Simulation summary

According to r²SCAN+rVV10, a (101)-oriented surface of La2BeB7 [Pnma] has a specific surface energy of 2.06 J m⁻².